DFT results

r2SCAN+rVV10 gives the reaction RuO4 → RuO4 (which only trades O with the surface, and is left with no bond to it) on amorphous SiO2 with 4.1 Si-CH3 groups/nm² (1.45 nm² cell) (remark: this method missed its lab check on barriers; a lower path may exist; may include the release of crowding strain; one patch of a glass that a learned potential made; the saddle may be that of another motion; the slab may have a lower form) an apparent activation energy relative to the separated reactants of 1.92 eV.
ωB97M-V//r2SCAN+rVV10 gives the reaction N-H* + Mo(MeCp)(CO)2(NO) → N-Mo(CO)2(NO)* + MeCpH (Mo(MeCp)(CO)2(NO) = dicarbonyl(methylcyclopentadienyl)(nitrosyl)molybdenum) at a full inhibitor layer of acetic acid (bound by AcOH + NH2* → C2H3O2* + NH3; 4.3 per nm²), less one molecule per cell, on amorphous Si3N4 with 4.3 NH2 and 4.3 NH per nm² (1.16 nm² cell) (remark: not checked against measurements; its edge-sharing tetrahedra may be unusually reactive; one patch of a glass that a learned potential made; the slab has a lower form) an apparent activation energy relative to the separated reactants of 1.73 eV, an activation energy Ea referenced to the adsorbed state of 2.70 eV, a ΔETS, inhibited minus uninhibited surface, each at its best site of 0.87 eV, a final-state energy with products adsorbed, relative to reactants at infinite separation of 1.02 eV and a reaction energy to the fully separated products, referenced to the separated reactants of 1.03 eV.
rev-vdW-DF2//r2SCAN+rVV10 gives the reaction MoO2Cl2 → MoO2Cl* + Cl* at a full inhibitor layer of butanal (bound by butanal → C4H7O* + ½ H2; 4.0 per nm²), less one molecule per cell, on bare W(110) surface (1.48 nm² cell) (remark: not checked against measurements; an unconfirmed saddle) an apparent activation energy relative to the separated reactants of -3.57 eV and an activation energy Ea referenced to the adsorbed state of 0.10 eV.
optB88-vdW//r2SCAN+rVV10 predicts that the reaction OH* + AcOH → OAc* + H2O (AcOH = acetic acid) on amorphous Al2O3 surface bearing 7.2 OH groups per nm² (1.11 nm² cell) (remark: r2SCAN+rVV10 missed its lab check on barriers; one patch of a glass that a learned potential made; the slab has a lower form) has an apparent activation energy relative to the separated reactants of -0.89 eV.
rev-vdW-DF2//r2SCAN+rVV10 predicts that the reaction HfCl4 → HfCl3* + Cl* at a full inhibitor layer of butylamine (bound by BuNH2 → C4H10N* + ½ H2; 2.5 per nm²) on bare Ru(0001) surface (1.57 nm² cell) (remark: not checked against measurements; the inhibitors move aside, over an unknown barrier) has an apparent activation energy relative to the separated reactants of -1.49 eV, a ΔETS, inhibited minus uninhibited surface, each at its best site of 0.84 eV and a final-state energy with products adsorbed, relative to reactants at infinite separation of -1.81 eV.